First-principles data

## Pt2BaAs2 (P2_1/m, monoclinic)
DFT (r2SCAN) results
wavelength (dip in reflectance): 460 nm
reflectance (dip in reflectance): 31 %